First-principles data

monoclinic HfO2 (P21/c), Si on Hf's site next to a vacancy of O, charge -1, spin 1/2, on the O site with 3 Hf at a mean 2.08 Å, about C1 symmetry, nucleus: Hf with 6 O at 2.02 to 2.20 Å, 3.42 Å from the atom with the most spin | DD-PBE0 on HSE06 geometries (remark: the isotropic part lacks core polarization) | ¹⁷⁷Hf Fermi contact hyperfine interaction 30.1 MHz | dipolar ¹⁷⁷Hf hyperfine coupling constant T (A∥ = a_iso + 2T) 2.37 MHz